DFT results

We ran r2SCAN+rVV10 on ScMn3P3 in R3m and found that its crystallographic density D_x is 4.28 g/cm3, its E_coh is 4.43 eV per atom and its N(E_F) is 0.143 per eV per atom.
When VCu2Zn in P4/mmm is calculated with r2SCAN meta-GGA, the formation energy per atom is -0.1 eV per atom.
We ran r2SCAN+rVV10 on CoAs in I4/mmm and found that its formation energy per atom is 0.0 eV per atom. As measured, CoAs (CoP type, Pnma) has a formation enthalpy of -13.6 kcal/mol (298 K).
We ran r2SCAN meta-GGA on Y3GaO6 in Ia-3 and found that its cell volume per atom is 14 Å^3/atom.
We ran DFT (PBEsol) on Sc2VNiOs4B2 in P4/mbm and found that its compression modulus is 264 GPa.
When Pb2ZrO5 in P2_1/c is calculated with r2SCAN+rVV10, the cell volume per atom is 14 Å^3/atom.
We ran r2SCAN meta-GGA on TiW2B4 in Immm and found that its shear modulus μ is 234 GPa and its Young's modulus E is 566 GPa.
We ran r2SCAN meta-GGA on LaInGa2O6 in Pbcn and found that its net magnetic moment μ is 0.0 Bohr magnetons per atom.
When MgAu in I41/amd is calculated with the RPA on two polymorphs (on r2SCAN's orbitals), the random-phase approximation (RPA) energy referenced to the alternative crystal structure is 57 meV/atom.
We ran r2SCAN meta-GGA on HfTiCr2Ge2 in P-62m and found that its compression modulus is 127 GPa.
When FeCo3BeB in C2 is calculated with r2SCAN meta-GGA, the maximum atomic magnetic moment μ_max is 2.74 μ_B, the magnetization is 1.49 T, the unsigned degree of spin polarisation at E_F is 47 % and the min(E_non-FM) − E_FM is 110 meV per magnetic atom.
We ran r2SCAN meta-GGA on ScGa2N3 in R3m (no spin) and found that its formation energy per atom is -1.1 eV per atom.
We ran r2SCAN meta-GGA on ScCr2Co in Pmma (no spin) and found that its cell volume per atom is 13 Å^3/atom.
When the (11-1) surface of CuFe2GeC2O4F12 in C2/c is calculated with r2SCAN+rVV10 (remark: may be polar), the surface energy γ is 0.6 J/m^2.
We ran r2SCAN+rVV10 on HgBeO2 in Pna2_1 and found that its formation energy per atom is -1.6 eV per atom.
We ran r2SCAN meta-GGA on FeAlSi in P4/nmm and found that its cell volume per atom is 13 Å^3/atom.
We ran r2SCAN+U on MnSbO(BO3) in Pnma and found that its weak magnetic polarization (μ0M) is 2.0 mT.
We ran r2SCAN meta-GGA on the (411) surface of Y4MgIrSi2 in I4/mcm and found that its surface energy γ is 1.2 J/m^2.
We ran r2SCAN+U on FeF3 in Pm-3m and found that its computed VBM–CBM gap is 4.3 eV.
When CdSb4Se4 in P-3m1 is calculated with r2SCAN+rVV10, the cell volume per atom is 28 Å^3/atom.
When K2Na4PI3 in P-3m1 is calculated with r2SCAN meta-GGA, the cell volume per atom is 36 Å^3/atom.
When Li10Rh2H7 in P3m1 is calculated with r2SCAN meta-GGA, the formation energy per atom is -0.4 eV per atom.
When Li2FeO3 in C2/m is calculated with HSE06 hybrid DFT, the formation energy per atom is -1.8 eV per atom.
We ran the RPA on the spins' coupling (on r2SCAN+U's orbitals) on Fe3O2F5 in P2_1/c and found that its E_AFM − E_FM (RPA) is -168 meV per magnetic atom.